When the gas-phase ligand exchange RuF5 + SiCl4 → RuClF4 + SiCl3F is calculated with ωB97X-D3(BJ), the d(Ru-F) for the reacting bond of reactant 1 is 1.83 Å, the Mayer bond order of the reacting Ru-F bond in the first reactant is 0.89, the Ru partial charge in the first reactant (Hirshfeld scheme) is 1.02 e, the d(Si–Cl) of the reacting bond in the second reactant is 2.02 Å, the Mayer bond order in reactant 2 of the Si–Cl bond involved in the reaction is 1.25 and the Hirshfeld charge on Si in the second reactant is 0.34 e. We ran ωB97X-D3(BJ) on the gas-phase ligand exchange RuF5 + TiCl4 → RuClF4 + TiCl3F and found that its d(Ru-F) for the reacting bond of reactant 1 is 1.83 Å, its Mayer bond order of the reacting Ru-F bond in the first reactant is 0.89, its Ru partial charge in the first reactant (Hirshfeld scheme) is 1.02 e, its d(Ti–Cl) of the reacting bond in the second reactant is 2.16 Å, its Mayer bond order in reactant 2 of the Ti–Cl bond involved in the reaction is 1.20 and its Hirshfeld charge on Ti in the second reactant is 0.42 e. We ran ωB97X-D3(BJ) on the protolytic elimination of HF from RuO(OH)<sub>2</sub>F<sub>2</sub> + H<sub>2</sub>O to form RuO(OH)<sub>3</sub>F in the gas phase and found that its d(Ru-F) for the reacting bond of reactant 1 is 1.87 Å, its Mayer bond order of the reacting Ru-F bond in the first reactant is 0.81, its Ru partial charge in the first reactant (Hirshfeld scheme) is 0.94 e, its d(H–O) of the reacting bond in the second reactant is 0.96 Å and its Mayer bond order in reactant 2 of the H–O bond involved in the reaction is 1.00.